First-principles data

Task: estimate the GGA-PBEsol result for Ni substituting for Pd in PdAu2Zn5 (C2/m) (1 in 4).
Answer: density of states within about 0.4 eV of the Fermi energy 0.242 states/eV per atom

Q: What does r²SCAN give for the point defect Ge<sub>Al</sub> (site 1 of 6) in TaNb<sub>3</sub>Al<sub>12</sub> (P2/m) (1 of 24 replaced)?
A: The density of states within about 0.4 eV of the Fermi energy is 0.188 states/eV per atom.

Q: What does HISS give for Hf<sub>2</sub>InN (P6<sub>3</sub>/mmc)?
A: The density of states within about 0.4 eV of the Fermi energy is 0.278 states/eV per atom.

Q: What does rVV10 give for NbW<sub>4</sub>S<sub>8</sub>Se<sub>2</sub> (Cm)?
A: The density of states within about 0.4 eV of the Fermi energy is 0.281 states/eV per atom.

Q: What does mTASK give for the point defect Pd<sub>Al</sub> in G-phase MnAl<sub>12</sub> (1 of 24 replaced)?
A: The density of states within about 0.4 eV of the Fermi energy is 0.317 states/eV per atom.

Task: estimate the AM05 result for W<sub>2</sub>B (I4/mcm).
Answer: density of states within about 0.4 eV of the Fermi energy 0.550 states/eV per atom

Q: What does GGA-PBEsol give for the point defect Va<sub>N</sub><sup>0</sup> (next to 3 Ti and 3 V) in Hf<sub>2</sub>Ti<sub>2</sub>VN<sub>5</sub> (R-3m) (supercell size: 40 atoms)?
A: The density of states within about 0.4 eV of the Fermi energy is 0.435 states/eV per atom.

Q: What does r²SCAN give for the point defect As<sub>Al</sub> (next to 9 Al and 3 Mn) in Mn<sub>5</sub>Al<sub>8</sub> (R3m) (1 of 16 replaced) (remark: doubtful)?
A: The density of states within about 0.4 eV of the Fermi energy is 0.545 states/eV per atom, the electron spin polarization in an energy window around E<sub>F</sub> is -20.31 %, the total spin magnetic moment of the cell is 15.33 μB and the maximum local spin moment is 2.475 μB.

Q: What does MS-B86bl give for La8Rh5Ag (I-4)?
A: The density of states within about 0.4 eV of the Fermi energy is 0.611 states/eV per atom.

Task: estimate the r²SCAN result for the point defect Vac<sub>Ca</sub><sup>0</sup> in Ca<sub>2</sub>Cu<sub>7</sub>Al<sub>3</sub> (P2/m) (supercell size: 24 atoms).
Answer: density of states within about 0.4 eV of the Fermi energy 0.418 states/eV per atom

Q: What does GGA-PBEsol give for Mo<sub>3</sub>VS<sub>4</sub>Se<sub>4</sub> (Imm2)?
A: The density of states within about 0.4 eV of the Fermi energy is 0.311 states/eV per atom.

Task: estimate the vdW-DF3-opt1 result for V2AuS4 (Imm2).
Answer: density of states within about 0.4 eV of the Fermi energy 0.609 states/eV per atom

Task: estimate the HSE result for the point defect O<sub>i</sub><sup>0</sup> in Ba<sub>5</sub>InGa<sub>2</sub> (I4/mcm) (supercell size: 32 atoms).
Answer: density of states within about 0.4 eV of the Fermi energy 0.754 states/eV per atom

Q: What does HSE give for the point defect Vac<sub>Cu</sub><sup>0</sup> (6-fold site) in YCu<sub>7</sub>O<sub>12</sub> (Im-3) (supercell size: 40 atoms)?
A: The density of states within about 0.4 eV of the Fermi energy is 0.172 states/eV per atom.

Q: What does DFT-LDA give for LaCo<sub>2</sub>SiN (Cmcm)?
A: The density of states within about 0.4 eV of the Fermi energy is 0.884 states/eV per atom, the electron spin polarization in an energy window around E<sub>F</sub> is -1.75 % and the maximum local spin moment is 0.387 μB.

Q: What does GGA-PBEsol give for the point defect Al<sub>Fe</sub> in ScMnFe<sub>4</sub> (F-43m) (1 of 16 replaced)?
A: The density of states within about 0.4 eV of the Fermi energy is 1.102 states/eV per atom, the electron spin polarization in an energy window around E<sub>F</sub> is 21.71 %, the total spin magnetic moment of the cell is 34.47 μB and the maximum local spin moment is 3.198 μB.